First-principles data

Q: What does SCAN give for zircon-type BNbO4?
A: The computed band gap is 3.16 eV.

Q: What does PBE give for HfS4V (C2/m)?
A: The density of states within about 0.2 eV of the Fermi level is 0.445 states/eV per atom, the spin polarisation near the Fermi level is 89.03 % and the largest spin moment on one atom is 1.276 μB.

Task: estimate the PET-OMAD-S+D3(BJ) (machine-learned potential) result for As2In6P3Sb (P31m).
Answer: shear modulus (Hill average) 24.45 GPa, Young's modulus (Hill average) 64.71 GPa, highest zone-centre vibration of the computed cell 321.4 cm⁻¹, energy of mixing from In2PAs and In2PSb in the P3m1 structure -1.610 meV/atom, Poisson's ratio (Hill average) 0.323 and Vickers hardness (empirical estimate) 3.692 GPa

Task: estimate the MACE-MPA-0+D3(BJ) (machine-learned potential) result for TeO3 (Pnma).
Answer: formation energy -1.08 eV/atom
Measurements on TeO3 (R-3c) find a formation enthalpy of -348 kJ/mol (298 K).

Q: What does HSE06@PBE give for a (110) slab of beta-O7Si2Y2 (10.7 Å film)?
A: The computed smallest direct gap is 5.938 eV.

Task: estimate the PBEsol result for CGeSi10Sn4 (Pm).
Answer: density of states within about 0.4 eV of the Fermi level 0.090 states/eV per atom

Q: What does TPSS give for a zirconium substitutional on titanium (Zr_Ti) in C15 Co2Ti (Fd-3m) (12.5% Zr)?
A: The density of states within about 0.4 eV of the Fermi level is 1.383 states/eV per atom.

Q: What does HSE06@PBE give for an atomically thin sheet of GeSeSnTe (P21/m) (1 layer)?
A: The computed band gap is 1.15 eV.

Task: estimate the rVV10 result for an antimony substitutional on tungsten (Sb_W) in SSe3TaW (P3m1) (1 in 4).
Answer: substitution energy 3.39 eV

Q: What does WC give for Al2BiNi4Sb (Pm)?
A: The density of states within about 0.4 eV of the Fermi level is 0.417 states/eV per atom.

Task: estimate the PBEsol result for ClIO (R-3).
Answer: lattice constant a 15.58 Å and lattice constant c 6.529 Å

Q: What does PBE give for an atomically thin sheet of NbS4Sn (P2/m) (2 layers)?
A: The density of states within about 0.2 eV of the Fermi level is 0.420 states/eV per atom.

Q: What does PBEsol give for HfNi4As2 (P42/mnm)?
A: The formation energy is -0.56 eV/atom.

Task: estimate the PBEsol result for a bismuth substitutional on selenium (Bi_Se) in defect chalcopyrite Ga2HgSe4 (I-4) (25% Bi).
Answer: computed gap between filled and empty levels 0.000 eV

Q: What does rev-vdW-DF2 give for an atomically thin sheet of FeMnP2S6 (C2) (1 layer)?
A: The mean distance to the nearest neighbour is 2.143 Å, the height between the outermost atoms is 3.156 Å and the lattice constant a is 5.912 Å.

Task: estimate the r2SCAN+D3(BJ) result for a niobium substitutional on titanium (Nb_Ti) in HfSe2Te2Ti (P3m1) (1 in 4) (remark: doubtful).
Answer: density of states within about 0.4 eV of the Fermi level 0.318 states/eV per atom

Q: What does PBEsol give for a neutral interstitial copper atom (Cu_i) in diamond-cubic Ge (32-atom cell, from the pure elements) (remark: doubtful)?
A: The formation energy is 1.68 eV.

Task: estimate the LDA result for W2B (I4/mcm).
Answer: density of states within about 0.4 eV of the Fermi level 0.548 states/eV per atom

Task: estimate the PBE result for a (110) slab of chalcopyrite As2CdGe (8.4 Å film) (remark: doubtful: it includes the strain energy of another functional's geometry).
Answer: surface energy 0.48 J/m2

Task: estimate the PBE result for a selenium substitutional on phosphorus (Se_P) (site 3 of 4) in Al2AsInP2 (Cm) (25% Se).
Answer: computed widest gap near the Fermi level 0.538 eV and computed gap between filled and empty levels 0.000 eV

Task: estimate the PBEsol result for a (11-20) slab of 2H-Si (9.6 Å film, hydrogen-capped).
Answer: distance between the film's outermost nuclei other than H 7.610 Å and shortest distance between two atoms other than H 2.340 Å

Task: estimate the PBEsol result for La2O8SbTa (Cm).
Answer: density 7.258 g/cm³, mean distance to the nearest neighbour 2.027 Å, lattice constant a 14.64 Å, lattice constant b 3.958 Å, lattice constant c 5.594 Å and β of the conventional cell 90.29 °

Q: What does r2SCAN give for a (010) slab of ordered Ta0.5Nb0.5N (Pmm2) (7.3 Å film)?
A: The work function is 4.36 eV.

Q: What does PBE give for Zn substituting for Ga in GaAlO3 (R32) (1 in 8)?
A: The lattice constant a is 4.950 Å, the lattice constant c is 13.39 Å, the mean distance from the doped site to its 6 nearest neighbours is 2.092 Å and the change in volume per atom is 0.513 %.